Computed values

r²SCAN predicts that orthorhombic ZrCuZn [Immm, #71] has a volume-normalized absorption cross section of a small nanosphere in water (400–700 nm) of 14 μm²/μm³ and a volume-normalized absorption cross section of a small nanosphere in water (700–1350 nm) of 3.8 μm²/μm³. r²SCAN gives CrNi12In3 [P4/mmm] a number of electrons in occupied 5p states per In atom of 2.5 and a mean energy of the filled indium 5p states measured from the Fermi level of -4.09 eV. r²SCAN + spin-orbit coupling gives hexagonal La3AlVS7 [P6_3, #173] a m_orb(V) for M ∥ c of -0.022 Bohr magnetons and a local orbital moment on V for spin quantisation along the a axis of -0.023 Bohr magnetons. r²SCAN gives hexagonal Ti4N3S [P6_3/mmc, #194] a real relative permittivity (n² − k²) at 633 nm of -20 and an optical dielectric constant (imaginary part, 633 nm) of 16. r²SCAN gives AgBiIn4S8 [R3m] a main component Vzz of the EFG tensor at Ag of -2.57 ×10²¹ V/m², an electric field gradient asymmetry η at the silver nucleus of 0.00, a main component Vzz of the EFG tensor at Bi of -9.03 ×10²¹ V/m², an electric field gradient asymmetry η at the bismuth nucleus of 0.00, a size of the Bi NMR quadrupolar coupling CQ of 92.1 MHz and a highest nuclear quadrupole resonance frequency of bismuth of 15.4 MHz. r²SCAN predicts that rhombohedral Rb2KSnF6 [R-3m, #166] has an average volume per atom of 21.1 Å³ per atom. r²SCAN+rVV10 predicts that C18H18SiSn [P-1] has a number of electrons in occupied 5s states per Sn atom of 1.1, a mean energy of the filled tin 5s states measured from the valence band edge of -6.31 eV, a number of electrons in occupied 5p states per Sn atom of 2.1, a mean energy of the filled tin 5p states measured from the valence band edge of -2.02 eV, a number of electrons in occupied 3p states per Si atom of 2.6 and a mean energy of the filled silicon 3p states measured from the valence band edge of -2.23 eV. r²SCAN gives SrLa3Rh8 [R3m] a nearest-neighbour spacing d(Rh–Rh) of 2.70 Å, a dNN(La–Rh) of 3.14 Å and a dNN(Sr–Rh) of 3.17 Å. r²SCAN+rVV10 gives C17H15N3OS [P-1] an E_f of -0.04 eV atom⁻¹. HSE gives cubic ordered CsSr0.5Ca0.5Cl3 [Fm-3m, #225] a calculated min. direct gap of 6.61 eV and a calculated band gap with SOC of 6.59 eV. r²SCAN predicts that tetragonal SrRu4P3 [P4/mmm, #123] has a main component Vzz of the EFG tensor at Sr of -5.01 ×10²¹ V/m², an electric field gradient asymmetry η at the strontium nucleus of 0.00, a size of the Sr NMR quadrupolar coupling CQ of 36.9 MHz, a highest nuclear quadrupole resonance frequency of strontium of 6.15 MHz, a main component Vzz of the EFG tensor at Ru of 4.04 ×10²¹ V/m² and an electric field gradient asymmetry η at the ruthenium nucleus of 0.17. r²SCAN predicts that Au2PdSn [F-43m] has an average volume per atom of 18.0 Å³ per atom.